Crystal, Method, Remark, Result
WTeS on WS2, HSE06 with r2SCAN's spin-orbit shift, -, calculated band gap of WS2 2.044 eV; calculated band gap of WTeS 1.649 eV
HfSeS/W0.5Mo0.5Se2 vdW heterojunction, HSE06 with r2SCAN's spin-orbit shift, -, calculated band gap of W0.5Mo0.5Se2 1.759 eV; calculated band gap of HfSeS 1.411 eV
phosphorene on PtO2, HSE06 with r2SCAN's spin-orbit shift, -, calculated band gap of PtO2 3.429 eV; calculated band gap of phosphorene 1.554 eV
hafnium diselenide/molybdenum diselenide vdW heterojunction, HSE06 with r2SCAN's spin-orbit shift, -, calculated band gap of MoSe2 1.795 eV; calculated band gap of HfSe2 1.132 eV
hafnium nitride bromide/phosphorene vdW heterojunction, HSE06 with r2SCAN's spin-orbit shift, -, calculated band gap of phosphorene 1.554 eV; calculated band gap of HfNBr 2.972 eV
SiH/tungsten disulfide vdW heterojunction, HSE06 with r2SCAN's spin-orbit shift, -, calculated band gap of WS2 2.044 eV; calculated band gap of SiH 2.907 eV
platinum ditelluride/PtTeSe vdW heterojunction, HSE06 with r2SCAN's spin-orbit shift, "unreliable, as it has next to no gap", calculated band gap of PtTeSe 1.131 eV; calculated band gap of PtTe2 0.646 eV
PtTeS/tellurium dioxide vdW heterojunction, HSE06 with r2SCAN's spin-orbit shift, -, calculated band gap of TeO2 3.665 eV; calculated band gap of PtTeS 1.230 eV
zirconium diselenide/tungsten sulfoselenide vdW heterojunction, HSE06 with r2SCAN's spin-orbit shift, -, calculated band gap of WSeS 1.904 eV; calculated band gap of ZrSe2 1.075 eV
W0.5Mo0.5S2/tungsten disulfide vdW heterojunction, HSE06 with r2SCAN's spin-orbit shift, -, calculated band gap of WS2 2.044 eV; calculated band gap of W0.5Mo0.5S2 2.051 eV
gallium(II) sulfide/In2Se3-oct vdW heterojunction, HSE06 with r2SCAN's spin-orbit shift, -, calculated band gap of In2Se3-oct 1.504 eV; calculated band gap of GaS 3.297 eV
hafnium nitride iodide/molybdenum diselenide vdW heterojunction, HSE06 with r2SCAN's spin-orbit shift, -, calculated band gap of MoSe2 1.795 eV; calculated band gap of HfNI 1.367 eV